Simulation summary

We ran r2SCAN+rVV10 on rescaled PBEsol geometries on atomic Br_ads on the (111) face of copper (Fm3̄m, No. 225) (unreconstructed (332) vicinal face with 11.7 Å terraces, close-packed B ledges (triangular microfacets) decorated with one bromine atom per 7.6 Å, each attached to 2 Cu of the ledge's top edge) (remark: not checked against measurements) and found that its E − E(most stable terrace site) is -0.23 eV.

When atomic F_ads on the (110) face of ruthenium aluminide (Pm3̄m, No. 221) ((5 4 1̄) stepped surface, unreconstructed, step direction [11̄1], terrace width 10.9 Å, one F every 10.3 Å along the step, F at the step bonding to 1 Al and 1 Ru edge atoms) is calculated with r2SCAN+rVV10 on rescaled PBEsol geometries (remark: not checked against measurements; run without spin, though a magnetic state may lie lower), the energy relative to the best terrace site, lower of 2 distinct values is -0.75 eV and the energy relative to the best terrace site, higher of 2 distinct values is -0.67 eV.

We ran RPBE on rescaled PBEsol geometries on atomic O_ads on the (111) face of cobalt (Fm3̄m, No. 225) (unreconstructed vicinal (332), close-packed B-type steps (triangular microfacet), terrace width 11.3 Å, one O per 7.3 Å of step length, O in an fcc site at the step, bound to 2 step-edge and 1 terrace Co) (remark: not checked against measurements) and found that its E − E(most stable terrace site) is -0.27 eV.